## PtCu2Al2 in P3m1, (11-20) surface, 6.1 Å film
DFT-HSE06 results
calculated bandgap: 0.0 eV

## Y6Rh5Cu(010) surface in Cmmm, thickness t = 21.5 Å
N12 results
remark: doubtful: it includes the strain energy of another functional's geometry
surface energy γ: 1.4 J m-2

## GeSi11 in R3, neutral Si-on-Ge antisite, 48-atom cell
GW (G0W0 from HSE06) results
calculated largest energy gap near the Fermi level: 1.042 eV
calculated E_gap (HOMO-LUMO): 1.042 eV

## Mg2Rh in Cmcm, neutral N interstitial, 36-atom cell
DFT-r2SCAN results
maximum host-atom displacement: 0.333 Å